Crystal  Case  Method  Remark  EB(Ga 2p) − ⟨EB(Ga 2p, defect-free film)⟩ [eV]
low-density amorphous InGaZnO₄ (5.53 g/cm³)  Ga atom (with a share of the trapped electrons; neighbours O at 1.87, 1.91 and 1.96 Å; nearest metal Zn at 2.61 Å; 1.46 Å from the defect) at an O vacancy (charge 0; the missing O was bonded to 1 In, 1 Ga and 1 Zn; nearest metals Ga at 1.5 Å, Zn at 1.7 Å, In at 2.1 Å, Ga at 2.8 Å and Ga at 3.3 Å)  LAK ΔSCF on r²SCAN geometries  not checked against measurements; a learned potential made the glass  -0.05